Simulation summary

Formula, Case, Functional, Remark, Spin-up RA product [fΩ m²], Spin-down specific resistance [fΩ m²]
Co at the Σ27 (115)[1-10] symmetric tilt grain boundary in fcc Cu, "substituting for Cu, 3.01 solute atoms per nm²", LDA + Landauer transport, the same calculation in r2SCAN missed its lab check on pure metals' clean boundaries; may depend on the cell's size; the solute hardly binds there; the solute's site lies off the boundary plane; the functionals differ widely on the added resistance; what a magnetic solute adds depends strongly on the functional; may not be converged; the boundary changed form in its last relaxation, 0.265, 0.753
Mn at the Σ7 (321)[-111] symmetric tilt grain boundary in fcc Rh, "substituting for Rh, 1.23 solute atoms per nm²", LDA + Landauer transport, the same calculation in r2SCAN missed its lab check on pure metals' clean boundaries; what a magnetic solute adds depends strongly on the functional; may not be converged, 1.04, 1.09